- Co(cyclo[CCHCHCHCH]) adsorbed on Co/Si-terminated CoSi(100) precovered with 13.7 Si per nm², 1.17 nm² of surface per periodic cell: optB88-vdW//rev-vdW-DF2 (remark: the same calculation in rev-vdW-DF2 missed its lab check on clean surfaces; the surface itself rearranges) formation energy, ΔE_form, using solid Co, CH4 gas and H2 gas as references 4.74 eV, shift in adsorption energy vs. the clean surface (positive if weaker) -0.42 eV
- Cu(111) with adsorbed cyclo-CH(O)CH2CHCHCHCH2CH2CH: r2SCAN+rVV10//rev-vdW-DF2 (remark: the same calculation in rev-vdW-DF2 missed its lab check) formation energy relative to H2O(g), CH4(g) and H2(g) 9.38 eV
- SiFN(CH3)2* on Si-terminated NiSi2(111): r2SCAN+rVV10//rev-vdW-DF2 (remark: the same calculation in rev-vdW-DF2 missed its lab check) ΔE_form against gas-phase CH4, NH3, SiH4, HF and H2 -0.47 eV
- N_O defect in a-In-Ga-Zn-O with a cation ratio of In:Ga:Zn = 2:3:1, in place of an O atom that was bonded to Ga at 1.81 and 1.87 Å and In at 2.25 Å, Fermi level at the bottom of the conduction band, with 1/2 N2 and 1/2 O2 as references: HISS (remark: a learned potential made the glass; not checked against measurements, and a related check on crystals missed; a single hole may be bound too weakly; one site in one model) formation energy of the defect in the 0 charge state 4.76 eV
- Ru(cyclo[CH2CHCHCHCHCH])(PhEt) adsorbed on Ru(0001), PhEt: ethylbenzene: r2SCAN+rVV10//rev-vdW-DF2 (remark: the same calculation in rev-vdW-DF2 missed its lab check) formation energy, ΔE_form, using solid Ru, CH4 gas and H2 gas as references 12.51 eV
- an interstitial N2 molecule in amorphous In-Ga oxide (In:Ga = 1:5), at a site beside a void where it rests at charge 0 as an N2 molecule, with N bonded to no metal, and N bonded to no metal, Fermi level at the conduction band minimum, against N2 gas: DFT-HSE06 (remark: a learned potential made the glass; not checked against measurements; without dispersion; one site in one model) formation energy of the defect in the 0 charge state 1.41 eV
- F at an interstitial site in amorphous Ga-Zn oxide (Ga:Zn = 1:5 at. ratio), site of a threefold-coordinated fluoride anion at charge -1, F–Zn distances of 2.00, 2.14 and 2.37 Å, Fermi energy at the conduction band edge, with respect to ½F2: HSE06 (relaxed in HSE06) (remark: a learned potential made the glass; not checked against measurements; one site in one model) formation energy of the defect in the -1 charge state -3.18 eV
- F_O defect in a-In-Ga-Zn-O with a cation ratio of In:Ga:Zn = 2:1:1, O site with In nearest neighbors at 2.10, 2.17, 2.19 and 2.38 Å before doping, EC − EF = 0, energies referred to ½F2 and ½O2: DFT-HSE06 (remark: a learned potential made the glass; not checked against measurements; one site in one model) formation energy of the defect in the +1 charge state -0.67 eV
- adsorbed CHCHCHCHC on N/Ti-terminated TiN(100): rev-vdW-DF2 (remark: this method missed its lab check) ΔE_form (ref. CH4(g) and H2(g)) 7.67 eV
- P adatom on Al-terminated Al3Ti(110): optB88-vdW//rev-vdW-DF2 (remark: the same calculation in rev-vdW-DF2 missed its lab check) ΔE_form (ref. PH3(g) and H2(g)) -1.01 eV
- Pt(CH2) adsorbed on the Pt (111) facet: r2SCAN+rVV10//rev-vdW-DF2 (remark: the same calculation in rev-vdW-DF2 missed its lab check) formation energy, ΔE_form, using solid Pt, CH4 gas and H2 gas as references 1.56 eV
- F_i in a-In-Ga-Zn-O (In:Ga:Zn = 3:2:1), site where it relaxes to a fluoride ion in the -1 charge state, F coordinated to Ga (2.04 Å) and In (2.21 Å), Fermi level at the CBM, relative to ½F2: DFT-r2SCAN (remark: a learned potential made the glass; not checked against measurements; one site in one model) formation energy of the defect in the -1 charge state -3.06 eV